DFT results

tetragonal Ba3Sr3Pb2S2 (P-4m2) by LAK (remark: doubtful: it includes the strain energy of another functional's geometry) => E_form -1.20 eV/atom